Calculated properties

1. ThCl₄(100) [I4₁/amd]/CaP(10-10) [P-62m] junction: r²SCAN+rVV10 work of separation 0.530 J/m², shortest distance across 2.70 Å, interface dipole 1.47 eV
2. Ca₃VN₃(100) [Cmcm]/ScAlN₂(010) [Pmc2₁] [wurtzite (10-10)] junction: r²SCAN+rVV10 work of separation 1.71 J/m², shortest distance across 2.25 Å, interface dipole -0.488 eV
3. Fm-3m Pt(111) on I41/amd ScVO4(101), fit 2: r²SCAN+rVV10 (remark: this method failed a lab check: work of separation) work of separation 0.915 J/m²
4. CuGaO₂(01-12) [R-3m]/AgI(110) [F-43m] junction: r²SCAN+rVV10 work of separation 0.379 J/m², shortest distance across 2.32 Å, interface dipole -0.448 eV
5. BaZnO₂(10-10) [P3₁21]/HfSiO₄(100) [I4₁/amd] junction: r²SCAN+rVV10 work of separation 1.76 J/m², shortest distance across 2.00 Å, interface dipole -2.43 eV
6. Sc₂C(0001) [P-3m1]/W(110) [Im-3m] junction, lattice match 3: r²SCAN+rVV10 work of separation 3.60 J/m², shortest distance across 2.83 Å, contact potential -0.838 eV
7. Tm₂O₂S(0001) [P-3m1]/CuGaS₂(101) [I-42d] junction: r²SCAN+rVV10 work of separation 0.505 J/m², shortest distance across 1.98 Å, interface dipole -0.857 eV
8. Ni₃Sn₄(001) [C2/m]/CoSi(100) [P2₁3] junction: r²SCAN+rVV10 work of separation 2.47 J/m², shortest distance across 2.21 Å, contact potential -0.179 eV
9. Pm-3m CsCl(110) on R-3c Al2O3(0001): r²SCAN+rVV10 work of separation 1.03 J/m², shortest distance across 2.25 Å, interface dipole -0.765 eV
10. Rh(110) [Fm-3m]/YCu₅(10-10) [P6/mmm] junction: r²SCAN+rVV10 work of separation 4.22 J/m², shortest distance across 2.39 Å, contact potential 1.15 eV
11. HfH₂(101) [I4/mmm]/TiN(100) [Fm-3m] junction: r²SCAN+rVV10 work of separation 2.19 J/m², shortest distance across 1.99 Å, contact potential 0.810 eV
12. Im-3m Li(100) on I4/m Nb5Se4(110): r²SCAN+rVV10 work of separation 1.18 J/m², shortest distance across 2.55 Å, contact potential -0.739 eV